Computed values

| Formula | System | Method | Remark | Shortest Ni-Si distance (adsorbate Ni, surface Si) [angstrom] | Minimum Ni(ads)-Ni(surf) bond distance [angstrom] | Shortest C-Ni distance (adsorbate C, surface Ni) [angstrom] | Shortest N-Ni distance (adsorbate N, surface Ni) [angstrom] | Maximum Ni–C bond distance in the adsorbate [angstrom] | d_max(C-C) within the adsorbate [angstrom] |
|---|---|---|---|---|---|---|---|---|---|
| NiCp(NO) adsorbed on Ni-terminated δ-Ni2Si(100) (axes b < a < c) precovered with 7.6 H per nm² | 1.05 nm² surface supercell | rev-vdW-DF2 | the layer rearranges into a higher form than its reference, and a lower one may exist | 2.31 | 2.41 | 2.10 | 1.77 | 2.10 | 1.47 |